Computed values

Mg3CdZn4O8 (Pm) was studied in DFT (PBE), where its unit-cell edge length a equals 5.317 Å, its b equals 6.697 Å, its cell parameter along the c axis equals 5.757 Å, its density equals 4.656 g/cm3, its mean nearest-neighbour distance equals 2.000 Å and its conventional-cell β equals 90.04 degrees. Sc₂Te₃ (C2/c, No. 15) was studied in DFT (PBEsol) (remark: doubtful), where its unit-cell edge length a equals 9.733 Å. Within DFT (PBEsol), ZrMoCoSi₂ (I-4m2, No. 119) (+0.5% biaxial strain parallel to (001)) is found to have a unit-cell edge length a of 3.763 Å, a cell parameter along the c axis of 10.55 Å, a density of 6.720 g/cm3, a mean nearest-neighbour distance of 2.460 Å, a smallest first-neighbour distance of zirconium of 2.900 Å and a first-shell Zr bond distance (max.) of 3.239 Å. Within DFT (r2SCAN), AuAg₉InSn (P4mm, No. 99) (-1% uniaxial strain parallel to [001]) is found to have a unit-cell edge length a of 4.232 Å, a cell parameter along the c axis of 12.16 Å, a density of 10.68 g/cm3, a mean nearest-neighbour distance of 2.913 Å, a smallest first-neighbour distance of tin of 2.952 Å and a first-shell Sn bond distance (max.) of 2.993 Å. zinc-blende CdS (F-43m, No. 216) was studied in PBE+D3(BJ), where its unit-cell edge length a equals 5.861 Å, its density equals 4.766 g/cm3, its mean nearest-neighbour distance equals 2.538 Å and its min. NN distance for Cd equals 2.538 Å. In the lab, CdS (F-43m) shows a = 5.82 Å (cubic, X-ray diffraction) and a density of 4.82 g/cm³ (cubic). Cs₃La₃Si₂I₄ (Cc, No. 9) (+1% biaxial strain parallel to (001)) was studied in DFT (PBE), where its unit-cell edge length a equals 10.35 Å, its b equals 14.67 Å, its cell parameter along the c axis equals 15.49 Å, its density equals 4.093 g/cm3, its mean nearest-neighbour distance equals 3.255 Å and its smallest first-neighbour distance of iodine equals 3.267 Å. Within PBE+D3(BJ), Ga4TeSe2S (P3m1) is found to have a unit-cell edge length a of 3.818 Å, a cell parameter along the c axis of 16.01 Å, a density of 4.902 g/cm3 and a mean nearest-neighbour distance of 2.473 Å. Within DFT (PBEsol), Ta2TiVC4 (C2/m) (-1% uniaxial strain along [010]) is found to have a unit-cell edge length a of 10.14 Å, a b of 3.044 Å, a cell parameter along the c axis of 5.334 Å, a density of 10.42 g/cm3, a mean nearest-neighbour distance of 2.143 Å and a smallest first-neighbour distance of vanadium of 2.120 Å.